DFT results

* Sc(OH)3 [R-3]: r2SCAN ratio of bulk modulus to shear modulus 1.49, longitudinal wave velocity 7.45 km s⁻¹, transverse elastic wave velocity vt 4.43 km s⁻¹, mean sound velocity vm 4.91 km s⁻¹, θ_Debye 711 K, κ_min 2.2 W/(m K)
* ScNb3(PO4)6 [R3]: r2SCAN ratio of bulk modulus to shear modulus 1.62, longitudinal wave velocity 6.32 km s⁻¹, transverse elastic wave velocity vt 3.68 km s⁻¹, mean sound velocity vm 4.08 km s⁻¹, θ_Debye 499 K, κ_min 1.3 W/(m K)
* Sr4Y2Cu4Fe2O15 [Fmmm]: r2SCAN+U ratio of bulk modulus to shear modulus 2.08, longitudinal wave velocity 6.33 km s⁻¹, transverse elastic wave velocity vt 3.43 km s⁻¹, mean sound velocity vm 3.83 km s⁻¹, θ_Debye 496 K, κ_min 1.4 W/(m K)
* Heusler Rh2MnGe [Fm-3m]: r2SCAN (remark: metallic, and in good metals electrons carry most of the heat) ratio of bulk modulus to shear modulus 3.19, longitudinal wave velocity 5.42 km s⁻¹, transverse elastic wave velocity vt 2.55 km s⁻¹, mean sound velocity vm 2.87 km s⁻¹, θ_Debye 357 K, κ_min 1.0 W/(m K)
* Sc4CuZn2Ga [R-3m]: r2SCAN (remark: metallic, and in good metals electrons carry most of the heat) ratio of bulk modulus to shear modulus 1.77, longitudinal wave velocity 5.46 km s⁻¹, transverse elastic wave velocity vt 3.10 km s⁻¹, mean sound velocity vm 3.45 km s⁻¹, θ_Debye 390 K, κ_min 0.94 W/(m K)
* Y4Rh3 [R-3m]: r2SCAN (remark: metallic, and in good metals electrons carry most of the heat) ratio of bulk modulus to shear modulus 2.73, longitudinal wave velocity 4.39 km s⁻¹, transverse elastic wave velocity vt 2.18 km s⁻¹, mean sound velocity vm 2.45 km s⁻¹, θ_Debye 258 K, κ_min 0.61 W/(m K)
* Fe5Co4 [I4/mmm]: r2SCAN (remark: metallic, and in good metals electrons carry most of the heat) ratio of bulk modulus to shear modulus 1.80, longitudinal wave velocity 6.44 km s⁻¹, transverse elastic wave velocity vt 3.64 km s⁻¹, mean sound velocity vm 4.05 km s⁻¹, θ_Debye 535 K, κ_min 1.5 W/(m K)
* MnCu4Al [Cmmm]: r2SCAN (remark: metallic, and in good metals electrons carry most of the heat) ratio of bulk modulus to shear modulus 3.14, longitudinal wave velocity 5.16 km s⁻¹, transverse elastic wave velocity vt 2.44 km s⁻¹, mean sound velocity vm 2.75 km s⁻¹, θ_Debye 354 K, κ_min 1.0 W/(m K)
* CuH [P63mc]: r2SCAN ratio of bulk modulus to shear modulus 3.24, longitudinal wave velocity 4.96 km s⁻¹, transverse elastic wave velocity vt 2.32 km s⁻¹, mean sound velocity vm 2.61 km s⁻¹, θ_Debye 391 K, κ_min 1.3 W/(m K)
* BaEu2ZnO5 [Pnma]: r2SCAN ratio of bulk modulus to shear modulus 2.19, longitudinal wave velocity 5.20 km s⁻¹, transverse elastic wave velocity vt 2.77 km s⁻¹, mean sound velocity vm 3.09 km s⁻¹, θ_Debye 378 K, κ_min 1.0 W/(m K)
* YSc5Ru4 [P4/mmm]: r2SCAN (remark: metallic, and in good metals electrons carry most of the heat) ratio of bulk modulus to shear modulus 2.28, longitudinal wave velocity 5.05 km s⁻¹, transverse elastic wave velocity vt 2.66 km s⁻¹, mean sound velocity vm 2.97 km s⁻¹, θ_Debye 333 K, κ_min 0.82 W/(m K)
* Rh2RuO6 [P42/mnm]: r2SCAN (remark: metallic, and in good metals electrons carry most of the heat) ratio of bulk modulus to shear modulus 2.48, longitudinal wave velocity 7.56 km s⁻¹, transverse elastic wave velocity vt 3.87 km s⁻¹, mean sound velocity vm 4.33 km s⁻¹, θ_Debye 591 K, κ_min 1.8 W/(m K)
* Mn2Sn3O8 [C2/m]: r2SCAN+U ratio of bulk modulus to shear modulus 2.97, longitudinal wave velocity 5.70 km s⁻¹, transverse elastic wave velocity vt 2.75 km s⁻¹, mean sound velocity vm 3.09 km s⁻¹, θ_Debye 391 K, κ_min 1.1 W/(m K)
* CuHgInTe3 [Cm]: r2SCAN+rVV10 ratio of bulk modulus to shear modulus 2.66, longitudinal wave velocity 3.29 km s⁻¹, transverse elastic wave velocity vt 1.65 km s⁻¹, mean sound velocity vm 1.85 km s⁻¹, θ_Debye 174 K, κ_min 0.37 W/(m K)
* Hg2CdS3 [Cc]: r2SCAN+rVV10 ratio of bulk modulus to shear modulus 4.43, longitudinal wave velocity 3.49 km s⁻¹, transverse elastic wave velocity vt 1.46 km s⁻¹, mean sound velocity vm 1.65 km s⁻¹, θ_Debye 167 K, κ_min 0.41 W/(m K)
* ErPtF7 [P21/c]: r2SCAN ratio of bulk modulus to shear modulus 1.73, longitudinal wave velocity 4.03 km s⁻¹, transverse elastic wave velocity vt 2.30 km s⁻¹, mean sound velocity vm 2.56 km s⁻¹, θ_Debye 319 K, κ_min 0.84 W/(m K)
* ZrCu2Ge2 [I4/mmm]: r2SCAN (remark: metallic, and in good metals electrons carry most of the heat) ratio of bulk modulus to shear modulus 3.35, longitudinal wave velocity 4.90 km s⁻¹, transverse elastic wave velocity vt 2.26 km s⁻¹, mean sound velocity vm 2.55 km s⁻¹, θ_Debye 305 K, κ_min 0.85 W/(m K)
* CaAg2ZnIn [Imm2]: r2SCAN (remark: metallic, and in good metals electrons carry most of the heat) ratio of bulk modulus to shear modulus 3.56, longitudinal wave velocity 3.42 km s⁻¹, transverse elastic wave velocity vt 1.54 km s⁻¹, mean sound velocity vm 1.74 km s⁻¹, θ_Debye 186 K, κ_min 0.46 W/(m K)
* MgCu3Al2 [P4/mmm]: r2SCAN (remark: metallic, and in good metals electrons carry most of the heat) ratio of bulk modulus to shear modulus 2.29, longitudinal wave velocity 5.60 km s⁻¹, transverse elastic wave velocity vt 2.94 km s⁻¹, mean sound velocity vm 3.29 km s⁻¹, θ_Debye 410 K, κ_min 1.1 W/(m K)
* SrAg2Ga2 [P4/nmm]: r2SCAN (remark: metallic, and in good metals electrons carry most of the heat) ratio of bulk modulus to shear modulus 3.04, longitudinal wave velocity 3.63 km s⁻¹, transverse elastic wave velocity vt 1.74 km s⁻¹, mean sound velocity vm 1.95 km s⁻¹, θ_Debye 208 K, κ_min 0.51 W/(m K)
* BaCaNi4Ge2 [P-6m2]: r2SCAN (remark: metallic, and in good metals electrons carry most of the heat) ratio of bulk modulus to shear modulus 2.42, longitudinal wave velocity 4.48 km s⁻¹, transverse elastic wave velocity vt 2.31 km s⁻¹, mean sound velocity vm 2.59 km s⁻¹, θ_Debye 289 K, κ_min 0.71 W/(m K)
* brezinaite (Cr3S4): r2SCAN ratio of bulk modulus to shear modulus 1.71, longitudinal wave velocity 5.78 km s⁻¹, transverse elastic wave velocity vt 3.31 km s⁻¹, mean sound velocity vm 3.68 km s⁻¹, θ_Debye 428 K, κ_min 1.1 W/(m K)
* PdPt2F9 [C2]: r2SCAN ratio of bulk modulus to shear modulus 2.14, longitudinal wave velocity 2.43 km s⁻¹, transverse elastic wave velocity vt 1.30 km s⁻¹, mean sound velocity vm 1.46 km s⁻¹, θ_Debye 181 K, κ_min 0.49 W/(m K)
* Mn2GaCr3S8 [R-3m]: r2SCAN ratio of bulk modulus to shear modulus 2.34, longitudinal wave velocity 6.04 km s⁻¹, transverse elastic wave velocity vt 3.15 km s⁻¹, mean sound velocity vm 3.53 km s⁻¹, θ_Debye 396 K, κ_min 0.98 W/(m K)
* NbPtZn [Immm]: r2SCAN (remark: metallic, and in good metals electrons carry most of the heat) ratio of bulk modulus to shear modulus 2.50, longitudinal wave velocity 4.92 km s⁻¹, transverse elastic wave velocity vt 2.51 km s⁻¹, mean sound velocity vm 2.82 km s⁻¹, θ_Debye 338 K, κ_min 0.90 W/(m K)
* SrMg2Cu4 [I4/mcm]: r2SCAN (remark: metallic, and in good metals electrons carry most of the heat) ratio of bulk modulus to shear modulus 2.87, longitudinal wave velocity 3.96 km s⁻¹, transverse elastic wave velocity vt 1.93 km s⁻¹, mean sound velocity vm 2.17 km s⁻¹, θ_Debye 244 K, κ_min 0.62 W/(m K)
* NbRu2Ir [P4/mmm]: r2SCAN (remark: metallic, and in good metals electrons carry most of the heat) ratio of bulk modulus to shear modulus 1.95, longitudinal wave velocity 6.10 km s⁻¹, transverse elastic wave velocity vt 3.36 km s⁻¹, mean sound velocity vm 3.75 km s⁻¹, θ_Debye 457 K, κ_min 1.2 W/(m K)
* RbF·H2O [Pnma]: r2SCAN ratio of bulk modulus to shear modulus 2.49, longitudinal wave velocity 3.42 km s⁻¹, transverse elastic wave velocity vt 1.75 km s⁻¹, mean sound velocity vm 1.96 km s⁻¹, θ_Debye 243 K, κ_min 0.67 W/(m K)
* Y5Ir2Zn [I4/mcm]: r2SCAN (remark: metallic, and in good metals electrons carry most of the heat) ratio of bulk modulus to shear modulus 2.76, longitudinal wave velocity 3.58 km s⁻¹, transverse elastic wave velocity vt 1.77 km s⁻¹, mean sound velocity vm 1.99 km s⁻¹, θ_Debye 203 K, κ_min 0.47 W/(m K)
* half-Heusler HfCoBi [F-43m]: r2SCAN ratio of bulk modulus to shear modulus 1.85, longitudinal wave velocity 4.28 km s⁻¹, transverse elastic wave velocity vt 2.40 km s⁻¹, mean sound velocity vm 2.67 km s⁻¹, θ_Debye 296 K, κ_min 0.70 W/(m K)
* FeNiPd4 [Cmmm]: r2SCAN (remark: metallic, and in good metals electrons carry most of the heat) ratio of bulk modulus to shear modulus 2.63, longitudinal wave velocity 5.08 km s⁻¹, transverse elastic wave velocity vt 2.55 km s⁻¹, mean sound velocity vm 2.86 km s⁻¹, θ_Debye 355 K, κ_min 0.98 W/(m K)
* PtSiS [Pca21]: r2SCAN ratio of bulk modulus to shear modulus 1.72, longitudinal wave velocity 5.66 km s⁻¹, transverse elastic wave velocity vt 3.24 km s⁻¹, mean sound velocity vm 3.60 km s⁻¹, θ_Debye 422 K, κ_min 1.0 W/(m K)